Q: What does PBEsol give for the (100) surface of ScZn2Ga2 (I4/mmm) (5.9 Å film)?
A: The specific surface energy is 1.42 J/m².

Q: What does r2SCAN+rVV10 give for substitutional Si on the Ge site (Si_Ge) (3-fold site) in Hf3Co2Ge4 (C2/m, no. 12) (site fraction 1/16) (remark: doubtful: it includes the strain energy of another functional's geometry)?
A: The substitutional energy is -1.12 eV.

Q: What does MACE-MPA-0 (machine-learned potential) give for substitutional S on the I site (S_I) in MgH4O2I2 (C2/m, no. 12) (site fraction 1/6)?
A: The substitutional energy is 0.98 eV.

Task: estimate the LDA result for CuAu3 (R-3m, no. 166).
Answer: density of states within about 0.2 eV of the Fermi energy 0.284 states/eV per atom and average electron speed at the Fermi level 12.11 10⁵ m/s

Task: estimate the r²SCAN result for the (010) facet of BiNa3O4 (P2/c, no. 13) (13.4 Å thick).
Answer: average nearest-neighbor distance 2.183 Å, z_max − z_min of the slab's atomic positions 11.72 Å and shortest interatomic distance d_min 2.033 Å

Task: estimate the GFN1-xTB (tight binding) result for substitutional Se on the S site (Se_S) (next to 1 Cd and 3 Mo) in CdMo6S8 (R-3, no. 148) (site fraction 1/16).
Answer: density of states within about 0.4 eV of the Fermi energy 0.801 states/eV per atom

Q: What does LDA give for the (001) facet of zirconium diphosphate (ZrP2O7) (Pnnm, no. 58) (5.4 Å thick)?
A: The CBM depth below vacuum is 5.29 eV.

Q: What does PBEsol give for the (110) facet of Al2IrCr (Fm-3m, no. 225) (8.5 Å thick)?
A: The density of states within about 0.2 eV of the Fermi energy is 0.376 states/eV per atom, the spin polarization P close to the Fermi level is 21.30 % and the highest spin moment of any atom is 3.182 Bohr magnetons.